First-principles data

Task: estimate the r2SCAN result for an O atom (bonded to 1 In and 2 Ga; 2.51 Å from the defect) at an O vacancy (charge +2; the missing O was bonded to 2 In and 2 Ga; nearest metals In at 2.3 Å, Ga at 2.5 Å, In at 2.6 Å, Ga at 3.0 Å and Ga at 3.3 Å) in low-density amorphous InGaZnO4 (5.53 g/cm³) (remark: such values missed their lab check; a learned potential made the glass).
Answer: ¹⁷O quadrupole coupling constant (C_Q) 5.01 MHz and asymmetry parameter η of the electric field gradient tensor 0.75

Q: What does optB88-vdW//rev-vdW-DF2 give for the reaction Al(CH3)3* → Al(CH3)2* + CH3* on Al/Ni-terminated NiAl(110) precovered with 7.5 Cl per nm² (supercell area of 0.94 nm²) (remark: this method puts whole depositions too far uphill; the layer rearranges into a higher form than its reference, and a lower one may exist)?
A: The energy of reaction with all species adsorbed separately is -0.48 eV.

Task: estimate the PBE0-D3(BJ) result for gaseous MnCp(CO)2(NMe3).
Answer: d_min(Mn-C), central atom to ligand 1.758 Å, longest Mn-C bond length, centre to ligand 2.170 Å, central-atom-to-ligand Mn-N distance 2.137 Å, q(Mn) of the central atom, IAO 0.61 e and atoms-in-molecules (AIM) charge of the central Mn atom 0.97 e

Task: estimate the PBE0-D3(BJ)//ωB97X-D3(BJ) result for the gas-phase reaction Hf(CH3O)(MeCp)2(CH3) + cyclo[NHSiH2NHSiH2] → Hf(cyclo[NSiH2NHSiH2])(CH3O)(MeCp)(CH3) + MeCpH (second reactant: a molecular model of a silazane ring of two Si; surface modeled: silicon nitride; MeCpH: 1-methylcyclopentadiene) (remark: not checked against measurements; a structure keeps a stray imaginary mode).
Answer: enthalpy of reaction at 298 K 35.5 kJ/mol

Q: What does transition-state theory on r²SCAN+rVV10 give for the reaction [C4H8O]* + Ru(tmm)(CO)3 → [C4H8O]Ru(tmm)(CO)2* + CO (Ru(tmm)(CO)3 = tricarbonyl(trimethylenemethane)ruthenium) at a full inhibitor layer of butanal (bound by butanal → C4H8O*; 0.9 per nm²) on amorphous Si3N4 with 4.3×10¹⁴ cm⁻² NH2 and 4.3×10¹⁴ cm⁻² NH (surface cell area 1.16 nm², p = 10 Pa) (remark: not checked against measurements; a spectator ligand has slipped on or left its metal; its edge-sharing tetrahedra may be unusually reactive; one patch of a glass that a learned potential made; the slab has a lower form; with estimated vibrations)?
A: The log10(ν / s⁻¹) of the reaction out of the adsorbed state at 250 °C is 13.5 and the log10 of the rate constant from the adsorbed state in s⁻¹ at 250 °C is -15.4.

Q: What does PBE0-D3(BJ)/SMD//B3LYP-D4 give for the aqueous SiF3-OGe(OH)3 + HF reaction (Si–O cleavage, SiGe oxide cluster model) (3 extra explicit H2O, [etchant] = 1 M, associative pathway) (remark: this method missed its lab check)?
A: The overall free-energy barrier ΔG‡ (25 °C, largest climb from the reactants or any earlier minimum) is 32.7 kJ/mol and the log10 of the Eyring rate constant per bond (s⁻¹) at 25 °C and 1 M etchant is 7.1.

Q: What does r2SCAN give for In-doped 4H-SiC (P6₃mc, 1.0×10²¹ cm⁻³, 2.08% of C sites substituted) (dopants: neutral and periodic, site: hexagonal, neighbors: 4 Si, lattice: undoped r2SCAN, site symmetry: 3m, SOC: off) (remark: not checked against measurements)?
A: The theoretical E_g (undoped host) is 2.605 eV.

Q: What does r²SCAN+rVV10 give for monoclinic (P21/c) ZrO2 with Nb on 12.5% of the cation sites and N on 6.25% of the anion sites (stress-free, one quasi-random Zr28Nb4O60N4 cell)?
A: The mass density ρ is 5.890 g/cm³ and the effective polar vibrational mode frequency is 346 cm-1.